Task: estimate the HSE06-D3//r²SCAN+rVV10 result for (1,5-cyclooctadiene)(ethylcyclopentadienyl)iridium adsorbed on α-cristobalite SiO2(101) with 4.9 single silanols per nm² (molecular adsorption, coverage 0.61 nm⁻²) (remark: the same calculation in r2SCAN+rVV10 missed its lab check).
Answer: adsorption energy, defined as E(adsorbate/surface) − E(surface) − E(free adsorbate) -1.12 eV